Calculations on Si_{i} migration in zinc-blende ZnS [F-43m, cubic] (path: the lowest for long-range travel, charge 0) with DFT-r2SCAN (remark: a rival form or path lies close; not checked against measurements) yield a migration volume (positive if pressure raises the barrier) of -2.1 Å³, a slope of the migration barrier with tensile biaxial strain in the (001) plane (minimum over orientations) of -1 meV/%, a slope of the migration barrier with tensile biaxial strain in the (001) plane (maximum over orientations) of 28 meV/%, a slope of the migration barrier with tensile strain under uniaxial stress along [110] (minimum over orientations) of -38 meV/% and a slope of the migration barrier with tensile strain under uniaxial stress along [110] (maximum over orientations) of 66 meV/%. With DFT-PBEsol, we obtain for Sb_{i} migration in InP (path: the lowest for long-range travel, charge +1) (remark: a rival form or path lies close; the same calculation in r2SCAN missed its lab check) a migration volume (positive if pressure raises the barrier) of -3.9 Å³, a slope of the migration barrier with tensile biaxial strain in the (001) plane (minimum over orientations) of -9 meV/%, a slope of the migration barrier with tensile biaxial strain in the (001) plane (maximum over orientations) of 26 meV/%, a slope of the migration barrier with tensile strain under uniaxial stress along [110] (minimum over orientations) of -63 meV/% and a slope of the migration barrier with tensile strain under uniaxial stress along [110] (maximum over orientations) of 54 meV/%.